Simulation summary

* CdAt2, neutral At vacancy in a sheet, 36-atom cell, At-rich: r²SCAN formation energy 2.64 eV
* In2Al2P3As (space group Cm), neutral Al-site vacancy (next to 1 As and 3 P), 32-atom cell, from the pure elements: r2SCAN+rVV10 (remark: doubtful: it includes the strain energy of another functional's geometry) formation energy 3.85 eV
* BaPtCu (space group P-6m2), neutral B interstitial, 24-atom cell, from the pure elements: HSE (remark: doubtful: it includes the strain energy of another functional's geometry) formation energy 1.21 eV
* TaW2MoS8 (space group Cm), neutral antisite Mo on the W sublattice (site 2 of 2), 24-atom cell, from the pure elements: r2SCAN+D3(BJ) formation energy -0.19 eV
* Zn8S5Se2Te (space group P3m1), neutral antisite Te on the Zn sublattice (site 5 of 8), 48-atom cell, from the pure elements: DFT-LDA (remark: doubtful: it includes the strain energy of another functional's geometry) formation energy 3.25 eV
* HfZrPd4In2 (space group P-6m2), neutral In-on-Pd antisite (next to 3 Hf, 3 In, 4 Pd and 1 Zr), 32-atom cell, from the pure elements: HSE (remark: doubtful: it includes the strain energy of another functional's geometry) formation energy 1.05 eV
* angelellite (Fe4As2O11), neutral Fe-site vacancy (site 2 of 2), 34-atom cell, from the pure elements: optB88-vdW (remark: not the ground state; doubtful: it includes the strain energy of another functional's geometry) formation energy 3.85 eV
* Ti5Ga2Sn (space group Fmmm), neutral Sn-site vacancy, 32-atom cell, from the pure elements: MACE-MPA-0 (machine-learned potential) formation energy 3.84 eV
* Mo3Cr (space group Pm-3n), neutral Cr-site vacancy, 32-atom cell, Mo-rich: r²SCAN formation energy 3.37 eV
* ordered BaIn3.5Al0.5 (space group P-4m2), neutral H at an interstitial site, 40-atom cell, from the pure elements: SevenNet-0 (machine-learned potential) formation energy 0.03 eV
* Ca6LaTe8 (space group I4/mmm), neutral Ca-site vacancy, 30-atom cell, from the pure elements: PET-OMat-S (machine-learned potential) formation energy 5.41 eV
* Ti2AlC (space group R-3m), neutral C-site vacancy, 28-atom cell, from the pure elements: optPBE-vdW (remark: doubtful: it includes the strain energy of another functional's geometry) formation energy 3.13 eV
* La2CuSi (space group R3m), neutral Si-site vacancy, 32-atom cell, from the pure elements: HSE (remark: doubtful: it includes the strain energy of another functional's geometry) formation energy 2.55 eV
* Y3CuO (space group Cmcm), neutral antisite Y on the Cu sublattice, 30-atom cell, from the pure elements: HSE (remark: doubtful: it includes the strain energy of another functional's geometry) formation energy 2.42 eV
* Y2CoZn (space group Fm-3m), neutral antisite Zn on the Y sublattice, 32-atom cell, from the pure elements: r²SCAN (remark: doubtful: the cells may be in different spin or electronic states, so their differences needn't come from the stated change) formation energy -1.60 eV
* ordered GaSe0.375S0.625 (space group P1), neutral Ga-site vacancy (site 2 of 8), 32-atom cell, from the pure elements: DFT-LDA (remark: doubtful: it includes the strain energy of another functional's geometry) formation energy 2.25 eV
* HfZrGe2O8 (space group Pm), neutral O-site vacancy (site 6 of 8), 24-atom cell, from the pure elements: r²SCAN formation energy 4.82 eV
* Mg2Ga5 (space group I4/mmm), neutral Mg-site vacancy, 28-atom cell, Mg-rich: r2SCAN+SOC (remark: doubtful: it includes the strain energy of another functional's geometry) formation energy 0.99 eV
* NbFe2 (space group Fd-3m), neutral Nb-site vacancy, 24-atom cell, Fe-rich: TPSS (remark: doubtful: it includes the strain energy of another functional's geometry) formation energy 3.07 eV
* YbRu2Ge2 (space group I4/mmm), neutral Yb-site vacancy, 25-atom cell, from the pure elements: GGA-PBEsol formation energy 4.17 eV
* Ti2Ru3Ga (space group P-3m1), neutral antisite Ti on the Ga sublattice, 36-atom cell, from the pure elements: r²SCAN formation energy -0.63 eV
* Sr3SeTe2 (space group P-3m1), neutral Sr-site vacancy (next to 3 Se and 3 Te), 24-atom cell, from the pure elements: r²SCAN formation energy 6.68 eV
* RbMg4Sb3 (space group R-3m), neutral Sb-site vacancy (4-fold site), 32-atom cell, from the pure elements: r2SCAN+D3(BJ)-ATM formation energy 3.25 eV
* NiZnAs (space group P4/nmm), neutral Ni self-interstitial, 24-atom cell, from the pure elements: r²SCAN formation energy 0.53 eV